Calculated properties

With r2SCAN shifted to the HSE06 gap, we obtain for RbPuS4 (P4/nbm) an ordinary index no at 589 nm (E ⊥ c) of 3.08 and a n (E ∥ c, λ = 589 nm) of 2.12.
With r2SCAN+rVV10 shifted to the HSE06 gap, we obtain for C15H11IO4 (P-1, No. 2) a principal refractive index at 589 nm (30° from a) of 1.76, a refractive index at 589 nm for light polarized at 35° to b of 1.95 and a 589 nm refractive index for polarization 48° off the c-axis of 2.04.
Calculations on RbTl4Br5 (Immm, No. 71) with r2SCAN+rVV10 shifted to the HSE06 gap yield an index of refraction for a-polarized light (589 nm) of 2.17, a refractive index along the b axis at 589 nm of 2.19 and a n (E ∥ c, λ = 589 nm) of 2.17.
With r2SCAN+rVV10 shifted to the HSE06 gap, we obtain for C16H18N4S2 (P21/c, No. 14) a refractive index along the b axis at 589 nm of 1.73, a principal refractive index at 589 nm (37° from a) of 1.83 and a 589 nm refractive index for polarization 52° off the c-axis of 2.04.